Calculated properties

compound & system & functional & remark & result \\
\hline
non-crystalline ZnSnO₃ & reaction Zn-O + HF → Zn-F + H-O of one molecule with one Zn-O bond, at one 2 Å bond picked for a low transition state and for a low product, with the attacked Zn bonded to 4 O, and the leaving O to 1 Zn and 2 Sn at angles of 102° and 117° to the bond, in the product & r²SCAN+rVV10 & a learned potential made the glass; other bonds change too; the molecule falls apart with no barrier; the attacked bond doesn't fully break & Bader charge of the attacked Zn 1.37 e; Bader charge of the leaving O -1.29 e; Bader charge of the molecule's F -0.79 e; Bader charge of the transferred H 0.64 e \\
amorphous InGaZnO4 & reaction Zn-O + CH3OH → Zn-OCH3 + H-O of one molecule with one Zn-O bond, at one 1.97 Å bond picked for a low transition state, with the attacked Zn bonded to 4 O, and the leaving O to 2 Zn and 2 In at angles of 84°, 113° and 166° to the bond, before the molecule comes & r²SCAN+rVV10 & a learned potential made the glass & Bader charge of the attacked Zn 1.29 e; Bader charge of the leaving O -1.28 e \\